First-principles data

| formula | space group | case | method | remark | result |
|---|---|---|---|---|---|
| monoclinic Ga2O3 | - | W substituting for Ga, octahedrally coordinated Ga site, q = +3, defect density 1e20 cm⁻³, without phonon-carrier scattering | r2SCAN + T-matrix and Boltzmann transport | this method missed its lab check on dopants that give free carriers; the defect's scattering is probably a little low; the change in the bonds probably reaches beyond the atoms calculated; the longest shear waves are probably too slow | average rate of phonon scattering by defects at 1 THz from bond-stiffness changes alone 15 ns⁻¹ |
| In-Ga-Zn oxide (amorphous, 1:1:2 metal atomic ratio) | - | O atom (neighbours Zn at 1.88 Å (which has 4 O), Zn at 1.94 Å (4 O), Zn at 2.00 Å (4 O); 1.52 Å from the defect) at an O vacancy holding one H (charge -1; as H on metal; the missing O was bonded to 1 Ga and 2 Zn; nearest metals Zn at 1.6 Å, Zn at 1.9 Å, Ga at 2.0 Å, Zn at 2.9 Å and Ga at 3.3 Å) | r²SCAN | not checked against measurements; a learned potential made the glass; it may ionize in a larger cell; metals trap two of the electrons, and in HSE06 such forms are almost never as stable as charge +1; without the cell's charged background, about 0.2 eV higher per unit of positive charge; with the core hole its sign may differ | initial-state O 1s core-level shift (CLS) from the mean O binding energy in the defect-free film -1.01 eV; initial-state chemical shift of the O 1s XPS binding energy from the same atom's defect-free value -0.86 eV |
| amorphous In2O3 (a-In2O3) | - | In atom (bonded to 5 O; 2.68 Å from the defect) at interstitial H (charge -1; as H on metal; nearest metals In at 1.9 Å, In at 1.9 Å, In at 2.7 Å, In at 2.7 Å and In at 3.4 Å) | LAK on r2SCAN geometries | such values missed their lab check, which had only other elements; a learned potential made the glass; usually not the lowest form at this charge; includes a lasting rearrangement of the glass | C_Q(¹¹⁵In) 191 MHz |
| Cl_O in amorphous In-Ga oxide (In:Ga = 1:2) | - | on a host O site, original nearest neighbours Ga (1.84 Å), Ga (1.88 Å) and In (2.17 Å) | DD-PBE0 | a learned potential made the glass; not checked against measurements; one site in one model | O vacancy filling energy relative to ½Cl2 (q = 0 empty, q = +1 filled, E_F at the CBM, negative if exothermic) -1.64 eV; O vacancy filling energy relative to ½Cl2 (q = +2 empty, q = +1 filled, E_F at the CBM, negative if exothermic) -1.10 eV |
| the gas-phase dissociative electron attachment e⁻ + CFCl3 → CCl3 + F⁻ | - | - | r2SCAN-D4//ωB97X-D3(BJ) | not checked against measurements | reaction threshold energy from thermochemistry at 0 K 1.06 eV |
| the reaction Al(CH3)2(Cp)* → Al(CH3)2* + (Cp)* on Al-terminated γ-TiAl(110) | - | - | RPBE//rev-vdW-DF2 | only an estimate, as no saddle converged; further bonds break past the saddle | TS energy vs. gas-phase reactant 0.50 eV |
| WSi2 | I4/mmm | unsupported 0.68-nm-thick nanosheet with (110) faces, made, slab of 3 atomic layers, ordered H adlayer (5.6 atoms/nm²) on the top surface | r²SCAN | - | adsorption height of H relative to the highest film atom 1.62 Å; minimum distance between adsorbed H and its nearest W neighbor 1.75 Å |
| In-Ga-Zn oxide (amorphous, 5:1:6 metal atomic ratio) | - | O atom (bonded to 2 In and 2 Zn; 2.60 Å from the defect) at interstitial H (charge +1; as a hydroxyl; nearest metals Zn at 2.5 Å, In at 2.6 Å, In at 2.7 Å, In at 3.1 Å and Ga at 3.2 Å) | r²SCAN | not checked against measurements; a learned potential made the glass; without the cell's charged background, about 0.2 eV higher per unit of positive charge; with the core hole its sign may differ | initial-state O 1s core-level shift (CLS) from the mean O binding energy in the defect-free film -0.02 eV; initial-state chemical shift of the O 1s XPS binding energy from the same atom's defect-free value -0.08 eV |
| hexagonal Laves phase YOs2 | - | relaxed using the r2SCAN functional | GGA-PBEsol | - | average Fermi velocity 3.40 ×10⁵ m/s |
| RuAl | Pm-3m | H atoms randomly occupying interstitial sites, concentration of 6.1 per 100 host sites | GGA-PBEsol | - | shortest H–H distance 1.85 Å; minimum interatomic distance r_min for H-Al pairs 1.83 Å; minimum interatomic distance r_min for H-Ru pairs 1.66 Å; shortest Al–Al distance 2.84 Å; minimum interatomic distance r_min for Al-Ru pairs 2.48 Å; shortest Ru–Ru distance 2.88 Å |
| gas-phase reaction Ir(iPr-amd)3 + H2O → Ir(OH)(iPr-amd)2 + HiPr-amd | - | iPr-amd: N,N'-diisopropylacetamidinato | transition-state theory on r2SCAN-D4//PBE0-D3(BJ) | not checked against measurements; the saddle lies below the separated products; the barrier from the reactants' complex may be much higher | common logarithm of the pseudo-unimolecular rate constant in s⁻¹ at 200 °C with the co-reactant at 100 Pa -6.4; common logarithm of the pseudo-unimolecular rate constant in s⁻¹ at 300 °C with the co-reactant at 100 Pa -4.9; common logarithm of the pseudo-unimolecular rate constant in s⁻¹ at 400 °C with the co-reactant at 100 Pa -3.9 |
| Zr | P63/mmc | slip by 1/3[2-1-10] on (0001) | LDA on r2SCAN geometries | not checked against measurements | unstable stacking energy, atoms relaxed only perpendicular to the fault plane 426 mJ/m² |
| aqueous conversion of [MoO2(C6H5O7)(OH)]²⁻ (distorted octahedral, singlet, ligand bound by 1 alcohol O and 2 carboxyl O, protonated at carboxyl O) to [MoO2(C6H5O7)(OH)(H2O)]²⁻ (octahedral, singlet, ligand bound by 1 alcohol O and 1 carboxyl O, protonated at carboxyl O) | - | balanced by liquid water; ligand, in any protonation state: citrate | PBE0-D3(BJ)/SMD//B3LYP-D4 with no outer waters | not checked against measurements | change in standard Gibbs free energy at 25 °C 34.9 kJ/mol |
| hydroxylated α-Al2O3(0001) with a bridging OH density of 15.3 nm⁻² | - | band of the bend of OH bonded to two Al (the highest in wavenumber of 5 such; one mode per cell) at the reacting site after the step O-H* + MoCl5 → O-MoCl4* + HCl, simulation cell of 1.4 nm² | GGA-PBEsol | such values missed their lab check in r2SCAN+rVV10; the product may have lower forms | ν̃_harm 954 cm^-1 |
| Si dangling bond (backed by two N and one O) with B in place of the Si near the interface of Si4O5N2 on Si(001) | - | 1.9 angstroms inside the Si4O5N2 (amorphous) from interface 1 | HSE | one site in one model | total spin magnetisation in charge state 0 0.00 Bohr magnetons; nearest-neighbor distance of the B atom, to O, charge state 0 1.37 Å; intrinsic atomic orbital (IAO) partial charge of B in charge state 0 0.58 e |
| pair of neutral Ar and Hf atoms in vacuum | - | classical trajectories on the repulsive branch of the lowest potential curve found, at the stated c.m. energy | scalar-relativistic CCSD(T) | not checked against measurements | cross section for momentum transfer at an energy of 100 eV 4.34 Å²; cross section for momentum transfer at an energy of 300 eV 2.60 Å²; cross section for momentum transfer at an energy of 1000 eV 1.37 Å² |